With r2SCAN, we obtain for ordered Ta0.5Nb1.5PdSi2 (Cm, no. 8) a mean Pd-site bond distance (CN = 4) of 2.374 Å. With r2SCAN, we obtain for Zr4PdSi4 (C2/m) a mean Pd-site bond distance (CN = 4) of 2.428 Å.